At the r²SCAN level, a neutral In-on-Al antisite (site 1 of 3) in In3GaAl3P7 (Imm2) (28-atom cell) shows a mean outward shift of the defect site's first shell of neighbours of 0.136 Å and a largest shift of a host atom of 0.142 Å.
At the r²SCAN level, neutral antisite palladium on the antimony sublattice (4-fold site) in barium magnesium palladium antimonide Ba2MgPd4Sb3 (P-4m2, No. 115) (periodic cell with 30 atoms) shows a mean outward shift of the defect site's first shell of neighbours of 0.059 Å and a largest shift of a host atom of 0.161 Å.
At the r²SCAN level, a neutral missing silicon atom (site 2 of 3) in Sn2Si5CGe6 (P1, No. 1) (periodic cell with 42 atoms) shows a mean outward shift of the defect site's first shell of neighbours of -0.340 Å and a largest shift of a host atom of 0.404 Å.
At the r²SCAN level, a neutral missing selenium atom (next to 4 Ni) in gold nickel selenide AuNi5Se8 (F-43m, No. 216) (periodic cell with 28 atoms) shows a mean outward shift of the defect site's first shell of neighbours of 0.351 Å and a largest shift of a host atom of 0.972 Å.
At the r²SCAN level, a neutral missing tungsten atom in W-Al compound WAl3 (Pmm2, No. 25) (periodic cell with 32 atoms) shows a mean outward shift of the defect site's first shell of neighbours of 0.003 Å and a largest shift of a host atom of 0.069 Å.
According to r²SCAN+D3(BJ), a neutral missing selenium atom (site 1 of 5) in In7GaTe3Se5 (P3m1, No. 156) (periodic cell with 48 atoms) has a mean outward shift of the defect site's first shell of neighbours of -0.393 Å and a largest shift of a host atom of 0.393 Å.
According to r²SCAN+D3(BJ), a neutral missing molybdenum atom in NbMoS2Se2 (P-6m2, No. 187) (periodic cell with 24 atoms) has a mean outward shift of the defect site's first shell of neighbours of 0.005 Å and a largest shift of a host atom of 0.056 Å.
According to r²SCAN, a neutral missing aluminum atom in Ga2Al2AsSb3 (Pmm2, No. 25) (periodic cell with 32 atoms) has a mean outward shift of the defect site's first shell of neighbours of -0.255 Å and a largest shift of a host atom of 0.383 Å.
According to r²SCAN, a neutral Sb-on-Sn antisite (6-fold site) in Ni3Sn2Sb2 (P1) (35-atom cell) has a mean outward shift of the defect site's first shell of neighbours of -0.013 Å and a largest shift of a host atom of 0.028 Å.
According to r²SCAN, a neutral P-on-As antisite (site 1 of 3) in Al6PAs3Sb2 (Pm) (24-atom cell) has a mean outward shift of the defect site's first shell of neighbours of -0.054 Å and a largest shift of a host atom of 0.067 Å.
At the r²SCAN level, neutral antisite arsenic on the gallium sublattice (site 4 of 4) in ordered GaP0.125As0.875 (Cmm2, No. 35) (periodic cell with 32 atoms) shows a mean outward shift of the defect site's first shell of neighbours of 0.143 Å and a largest shift of a host atom of 0.171 Å.
At the r²SCAN level, a neutral Al-on-Ni antisite in TiRuNiAl (F-43m) (32-atom cell) shows a mean outward shift of the defect site's first shell of neighbours of 0.056 Å and a largest shift of a host atom of 0.058 Å.
At the r²SCAN+D3(BJ) level, a neutral missing selenium atom (site 2 of 5) in ordered HfS0.75Se1.25 (Pm, No. 6) (periodic cell with 24 atoms) shows a mean outward shift of the defect site's first shell of neighbours of 0.050 Å and a largest shift of a host atom of 0.054 Å.
At the r²SCAN+D3(BJ) level, a neutral Hf vacancy in HfI4 (P-1) (30-atom cell) shows a mean outward shift of the defect site's first shell of neighbours of 0.111 Å and a largest shift of a host atom of 2.629 Å.
According to r²SCAN, a neutral missing potassium atom in K2P2O5F2 (C2/c, No. 15) (periodic cell with 44 atoms) has a mean outward shift of the defect site's first shell of neighbours of 0.121 Å and a largest shift of a host atom of 0.302 Å.
At the r²SCAN level, neutral antisite germanium on the aluminum sublattice in hafnium platinum aluminum germanide Hf3PtAl3Ge2 (P31m, No. 157) (periodic cell with 27 atoms) shows a mean outward shift of the defect site's first shell of neighbours of -0.003 Å and a largest shift of a host atom of 0.217 Å.
At the r²SCAN level, a neutral Ga vacancy (next to 1 As, 2 P and 1 Sb) in Ga8P6AsSb (Amm2) (32-atom cell) shows a mean outward shift of the defect site's first shell of neighbours of -0.316 Å and a largest shift of a host atom of 0.783 Å.
According to r²SCAN, a neutral Al-on-Si antisite in PtAl4Si (R-3m) (24-atom cell) has a mean outward shift of the defect site's first shell of neighbours of 0.031 Å and a largest shift of a host atom of 0.036 Å.
At the r²SCAN level, neutral antisite tantalum on the aluminum sublattice in Ta-Cu-Al compound TaCu2Al (P4mm, No. 99) (periodic cell with 32 atoms) shows a mean outward shift of the defect site's first shell of neighbours of 0.022 Å and a largest shift of a host atom of 0.071 Å.
At the r²SCAN level, a neutral missing arsenic atom (next to 4 In) in ordered In0.6Al0.4As (I-4m2, No. 119) (periodic cell with 30 atoms) shows a mean outward shift of the defect site's first shell of neighbours of -0.293 Å and a largest shift of a host atom of 0.481 Å.
According to GGA-PBEsol, a neutral O vacancy in calcite-type FeBO3 (R-3c) (40-atom cell) has a mean outward shift of the defect site's first shell of neighbours of 0.583 Å and a largest shift of a host atom of 0.588 Å.
According to r²SCAN, a neutral missing arsenic atom (4-fold site) in lanthanum rhodium gold arsenide La2Rh4AuAs3 (P-4m2, No. 115) (periodic cell with 30 atoms) has a mean outward shift of the defect site's first shell of neighbours of 0.237 Å and a largest shift of a host atom of 0.358 Å.
At the r²SCAN level, a neutral missing titanium atom (site 1 of 3) in Ti5Pt5Ge2Si3 (Imm2, No. 44) (periodic cell with 30 atoms) shows a mean outward shift of the defect site's first shell of neighbours of -0.067 Å and a largest shift of a host atom of 0.091 Å.
At the r²SCAN level, a neutral Ba vacancy (next to 1 Ge and 3 Si) in Ba4SiGe (R-3m) (24-atom cell) shows a mean outward shift of the defect site's first shell of neighbours of 0.136 Å and a largest shift of a host atom of 0.319 Å.